Within r2SCAN meta-GGA, ZnCdGeSiAs4 (space group I-4) is found to have a density of 5.149 g/cm³, a mean distance to the nearest neighbour of 2.436 Å, a lattice constant a of 5.637 Å, a lattice constant c of 11.74 Å, a mean distance from Zn to its 4 nearest neighbours of 2.436 Å and a mean distance from Cd to its 4 nearest neighbours of 2.588 Å.
Within r2SCAN meta-GGA, TiCrMo (space group Imma) is found to have a density of 7.219 g/cm³, a mean distance to the nearest neighbour of 2.632 Å, a lattice constant a of 4.945 Å, a lattice constant b of 5.153 Å, a lattice constant c of 7.071 Å and a mean distance from Cr to its 6 nearest neighbours of 2.499 Å.